Simulation summary

formula & space group & case & functional & result \\
\hline
BaFe$_{2}$S$_{3}$ & No. 63 & on the lattice of BaFe2Se3 & AM05 & average DOS within approximately ±0.4 eV of the Fermi level 0.684 states/eV per atom \\
RbOs$_{2}$C$_{6}$ & No. 227 & on the lattice of RbOs2O6 & PBEsol & average DOS within approximately ±0.4 eV of the Fermi level 0.669 states/eV per atom; maximum spin magnetic moment on a single atom 0.000 μ_B; degree of spin polarisation around E$_{F}$ 0.45 % \\
Pb$_{3}$SnRu$_{2}$O$_{9}$ & No. 123 & -2% biaxial strain in the (100) plane & PBEsol & average DOS within approximately ±0.4 eV of the Fermi level 0.394 states/eV per atom; degree of spin polarisation around E$_{F}$ -8.90 %; maximum spin magnetic moment on a single atom 0.815 μ_B; strain energy per atom 10.29 meV/atom; mean biaxial stress (tension positive) -6.811 GPa \\
spinel trinickel tetrasulfide & - & -1.5% uniaxial strain along [111] & PBEsol & average DOS within approximately ±0.4 eV of the Fermi level 0.606 states/eV per atom; strain energy per atom 1.399 meV/atom; uniaxial stress (tension positive) -1.967 GPa \\
InVSe$_{4}$ & No. 14 & +0.5% uniaxial strain along [010] & PBEsol & average DOS within approximately ±0.4 eV of the Fermi level 0.531 states/eV per atom; degree of spin polarisation around E$_{F}$ 13.85 %; maximum spin magnetic moment on a single atom 1.472 μ_B; strain energy per atom 0.181 meV/atom; uniaxial stress (tension positive) 0.577 GPa \\
Ga$_{2}$AlN$_{2}$P & No. 156 & -1.5% biaxial strain in the (0001) plane & PBE & average DOS within approximately ±0.4 eV of the Fermi level 0.079 states/eV per atom; strain energy per atom 5.297 meV/atom; mean biaxial stress (tension positive) -4.016 GPa \\
Zr$_{8}$Mo$_{4}$CN$_{3}$ & No. 164 & at 16 GPa & r2SCAN & average DOS within approximately ±0.4 eV of the Fermi level 0.814 states/eV per atom \\
SbBN2 & P-62m & - & rev-vdW-DF2 & average DOS within approximately ±0.4 eV of the Fermi level 0.369 states/eV per atom \\
TaNSe & No. 14 & - & PBE & average DOS within approximately ±0.4 eV of the Fermi level 0.140 states/eV per atom \\
W$_{2}$Mo$_{2}$BP & No. 4 & - & PBEsol & average DOS within approximately ±0.4 eV of the Fermi level 0.539 states/eV per atom \\
HfZrRe$_{2}$Si$_{2}$ & No. 38 & - & PW91 & average DOS within approximately ±0.4 eV of the Fermi level 0.261 states/eV per atom \\
La2Zn17 & R-3m & +2.25% uniaxial strain along [1-100], other dimensions held & r2SCAN & average DOS within approximately ±0.4 eV of the Fermi level 0.254 states/eV per atom \\